Calculated properties

- NbVB (I4/mmm), neutral N interstitial, 30-atom cell: DFT (PBEsol) density of electronic states g(E) within roughly 0.4 eV on either side of the Fermi level 0.408 states/eV per atom
- Hf3TiSe4Te4 (P3m1), neutral Te vacancy (site 1 of 4), 36-atom cell: optB88-vdW density of electronic states g(E) within roughly 0.4 eV on either side of the Fermi level 0.372 states/eV per atom
- ZrIn2Ga (P4/mmm), neutral Ga vacancy, 32-atom cell: r2SCAN+SOC density of electronic states g(E) within roughly 0.4 eV on either side of the Fermi level 0.418 states/eV per atom
- VZnScO₄ (Imma), F(O) (next to 2 Sc, 1 V and 1 Zn), substituted fraction x = 1/16: HSEsol density of electronic states g(E) within roughly 0.4 eV on either side of the Fermi level 0.058 states/eV per atom, DOS spin polarization near E_F 100 %, net magnetic moment of the simulation cell (spin only) 9 μB, largest atomic spin magnetic moment 1.845 μB
- dizirconium silicide (Zr₂Si) (I4/mcm), Zn(Zr), substituted fraction x = 1/16: r2SCAN meta-GGA density of electronic states g(E) within roughly 0.4 eV on either side of the Fermi level 0.596 states/eV per atom
- ordered Ga₀.₅Al₀.₅Bi (R3m), Te(Bi) (next to 3 Al and 1 Ga), substituted fraction x = 1/14: MS2 density of electronic states g(E) within roughly 0.4 eV on either side of the Fermi level 0.133 states/eV per atom
- CuRhV₆ (Pm3̄): HSE06 hybrid DFT density of electronic states g(E) within roughly 0.4 eV on either side of the Fermi level 0.675 states/eV per atom
- InRu₃Ta₂ (P4/mmm), neutral V(Ta), supercell size: 24 atoms: r2SCAN+SOC density of electronic states g(E) within roughly 0.4 eV on either side of the Fermi level 0.215 states/eV per atom